Simulation summary

crystal; symmetry; functional; result
CuSn2As3; No. 9; r2SCAN, with independent particles; "Im(ñ) of the film at 365 nm 2.11; n_film(365 nm) 3.14"
Sr2ScRuO6; No. 12; DFT (r2SCAN); bulk elastic modulus 166 GPa
YAl; No. 63; DFT (r2SCAN); magnetic moment per atom 0.1 μ_B/atom
RbCd4Bi3; No. 123; DFT (r2SCAN); "G 8 GPa; elastic modulus 21 GPa"
V6Ni16Si7 G-phase; -; DFT (r2SCAN); formation enthalpy -0.5 eV/atom
CuInSiS4; No. 82; DFT (r2SCAN); formation enthalpy -0.7 eV/atom
ScV2O6; No. 14; r2SCAN+U; "density ρ 4.44 g cm⁻³; decomposition energy (negative if stable) 50 meV/atom"
clinopyroxene MgGeO3; -; DFT (r2SCAN); ion-clamped dielectric constant (r²SCAN) 3.17